orthorhombic Sb$_2$Se$_3$, Li substitutional on Sb, 4c Wyckoff site, 6 Se neighbors, mean distance 2.95 Å / r2SCAN+rVV10 with HSE06 band edges / E$_{ZPL}$ (hole capture, initial charge -1): 0.71 eV
zircon (ZrSiO$_4$), C substitutional on Zr / DD-RSH-CAM / E$_{ZPL}$ (hole capture, initial charge -1): 5.05 eV / relaxation energy for hole capture in charge state -1: 2.74 eV / ⟨ħω⟩ (h⁺ capture, initial q = -1): 104 meV / Huang–Rhys factor S (lower bound, hole capture, q = -1): 26.2 / classical barrier ΔE$_b$ for non-radiative hole capture in the -1 charge state: 0.48 eV / emission peak energy for radiative hole capture in charge state -1: 2.30 eV
Mg3CdTe4 [P-43m], Ge on Cd's site, an ordered alloy / DD-RSH-CAM / zero-phonon transition energy for electron capture by the q = +1 defect: 1.95 eV / reorganization energy for electron capture by the q = +1 defect: 0.41 eV / ⟨ħω⟩ (e⁻ capture, initial q = +1): 22 meV / lower bound to the Huang-Rhys S factor for electron capture at a centre in charge state +1: 19.0 / classical activation energy for non-radiative electron capture by a centre of charge +1: 1.46 eV / free-to-bound emission peak (radiative electron capture, initial q = +1): 1.54 eV
Al$_3$InAs$_4$ [P$\bar{4}$3m], Re substitutional on Al, alloy with ordered site occupancies / DD-RSH-CAM / zero-phonon transition energy for electron capture by the q = +1 defect: 1.48 eV / reorganization energy for electron capture by the q = +1 defect: 0.09 eV / free-to-bound emission peak (radiative electron capture, initial q = +1): 1.39 eV / emission FWHM at 300 K for electron capture in charge state +1: 0.16 eV
Zn$_7$MgSe$_8$ [F$\bar{4}$3m], Mo substitutional on Zn, ordered-alloy cell, site 4b, Se coordination number 4, mean interatomic distance to these Se atoms 2.47 Å / DD-RSH-CAM / E$_{ZPL}$ (hole capture, initial charge 0): 1.75 eV / relaxation energy for hole capture in charge state 0: 0.36 eV / ⟨ħω⟩ (h⁺ capture, initial q = 0): 23 meV / Huang–Rhys factor S (lower bound, hole capture, q = 0): 15.4 / classical barrier ΔE$_b$ for non-radiative hole capture in the 0 charge state: 1.36 eV / emission peak energy for radiative hole capture in charge state 0: 1.39 eV
3R-MoS2 [R3m], Be on Mo's site / DD-RSH-CAM (remark: a lower state may be missing) / E$_{ZPL}$ (hole capture, initial charge -2): 0.76 eV / relaxation energy for hole capture in charge state -2: 0.01 eV / emission peak energy for radiative hole capture in charge state -2: 0.75 eV / emission bandwidth at 300 K for hole capture by a center of charge -2: 0.05 eV
Al$_4$Sb$_3$As [P$\bar{4}$3m], W substitutional on Al, alloy with ordered site occupancies / hybrid DFT (HSE06) / zero-phonon transition energy for electron capture by the q = +1 defect: 0.79 eV / reorganization energy for electron capture by the q = +1 defect: 0.20 eV / ⟨ħω⟩ (e⁻ capture, initial q = +1): 22 meV / lower bound to the Huang-Rhys S factor for electron capture at a centre in charge state +1: 8.9 / classical activation energy for non-radiative electron capture by a centre of charge +1: 0.43 eV / free-to-bound emission peak (radiative electron capture, initial q = +1): 0.59 eV
Dy2O3 [Ia-3], interstitial Pd / r2SCAN with HSE06 band edges (remark: a lower state may be missing) / E$_{ZPL}$ (hole capture, initial charge 0): 2.85 eV / relaxation energy for hole capture in charge state 0: 1.68 eV / emission bandwidth at 300 K for hole capture by a center of charge 0: 0.73 eV
rhombohedral NbLiO$_3$ [R3c], Pt substitutional on Li / r2SCAN with HSE06 band edges / E$_{ZPL}$ (hole capture, initial charge -1): 2.98 eV / relaxation energy for hole capture in charge state -1: 0.99 eV / ⟨ħω⟩ (h⁺ capture, initial q = -1): 50 meV / Huang–Rhys factor S (lower bound, hole capture, q = -1): 19.7 / classical barrier ΔE$_b$ for non-radiative hole capture in the -1 charge state: 1.01 eV / emission bandwidth at 300 K for hole capture by a center of charge -1: 0.61 eV
2H-MoSe2 [P63/mmc], Co on Mo's site / DD-RSH-CAM (remark: this method missed its lab check on levels) / E$_{ZPL}$ (hole capture, initial charge -2): 0.87 eV / relaxation energy for hole capture in charge state -2: 0.03 eV / emission peak energy for radiative hole capture in charge state -2: 0.83 eV / emission bandwidth at 300 K for hole capture by a center of charge -2: 0.09 eV
Zn4SeS3 [P-43m], Ge on Se's site, an ordered alloy / r2SCAN with HSE06 band edges / E$_{ZPL}$ (hole capture, initial charge -1): 1.71 eV / relaxation energy for hole capture in charge state -1: 0.41 eV / ⟨ħω⟩ (h⁺ capture, initial q = -1): 24 meV / Huang–Rhys factor S (lower bound, hole capture, q = -1): 17.2 / classical barrier ΔE$_b$ for non-radiative hole capture in the -1 charge state: 1.04 eV / emission bandwidth at 300 K for hole capture by a center of charge -1: 0.35 eV
yttrium aluminum garnet (Al$_5$Y$_3$O$_{12}$), Ag substitutional on Al, 16a site, CN = 6 (O), d$_{avg}$ = 1.92 Å / hybrid DFT (HSE06) / E$_{ZPL}$ (hole capture, initial charge -2): 3.58 eV / relaxation energy for hole capture in charge state -2: 1.29 eV / ⟨ħω⟩ (h⁺ capture, initial q = -2): 58 meV / Huang–Rhys factor S (lower bound, hole capture, q = -2): 22.1 / classical barrier ΔE$_b$ for non-radiative hole capture in the -2 charge state: 1.02 eV / emission peak energy for radiative hole capture in charge state -2: 2.29 eV
Zn$_3$MgSe$_4$ [P$\bar{4}$3m], As substitutional on Mg, alloy with ordered site occupancies / DD-RSH-CAM / E$_{ZPL}$ (hole capture, initial charge 0): 2.25 eV / relaxation energy for hole capture in charge state 0: 0.99 eV / ⟨ħω⟩ (h⁺ capture, initial q = 0): 15 meV / Huang–Rhys factor S (lower bound, hole capture, q = 0): 64.9 / classical barrier ΔE$_b$ for non-radiative hole capture in the 0 charge state: 0.41 eV / emission peak energy for radiative hole capture in charge state 0: 1.27 eV
cristobalite-like GeSe$_2$ [I$\bar{4}$2d], Bi substitutional on Se / hybrid DFT (HSE06) (remark: not checked against measurements) / E$_{ZPL}$ (hole capture, initial charge -1): 1.77 eV / relaxation energy for hole capture in charge state -1: 0.52 eV / ⟨ħω⟩ (h⁺ capture, initial q = -1): 14 meV / Huang–Rhys factor S (lower bound, hole capture, q = -1): 36.1 / classical barrier ΔE$_b$ for non-radiative hole capture in the -1 charge state: 0.76 eV / emission peak energy for radiative hole capture in charge state -1: 1.25 eV
ZrHfO$_4$ [P2$_1$], K substitutional on Zr, alloy with ordered site occupancies / DD-RSH-CAM (remark: a charge may not be stable) / zero-phonon transition energy for electron capture by the q = -2 defect: 4.43 eV / reorganization energy for electron capture by the q = -2 defect: 1.69 eV / ⟨ħω⟩ (e⁻ capture, initial q = -2): 63 meV / lower bound to the Huang-Rhys S factor for electron capture at a centre in charge state -2: 26.9 / classical activation energy for non-radiative electron capture by a centre of charge -2: 1.11 eV / free-to-bound emission peak (radiative electron capture, initial q = -2): 2.74 eV
α-GeSe [Pnma], interstitial Ag / r2SCAN+rVV10 with HSE06 band edges (remark: a lower state may be missing) / E$_{ZPL}$ (hole capture, initial charge -1): 0.85 eV / relaxation energy for hole capture in charge state -1: 0.31 eV / classical barrier ΔE$_b$ for non-radiative hole capture in the -1 charge state: 0.23 eV